crystal; system; functional; Cl-Zr distance at the transition state (a bond that the reaction forms) [Å]; Si-F distance at the transition state (a bond that the reaction forms) [Å]; Si-Cl distance at the transition state (a bond that the reaction breaks) [Å]; F-Zr distance at the transition state (a bond that the reaction breaks) [Å]; lower bound on the transition state's imaginary frequency [cm-1]
β-ZrF4 (100) surface; ligand transfer F* + SiHCl(CH3)2 → Cl* + SiHF(CH3)2, which hands Cl to a top Zr atom (originally bonded to 6 F), in-plane supercell area: 1.54 nm2; r²SCAN+rVV10; 2.50; 2.04; 2.53; 2.06; 207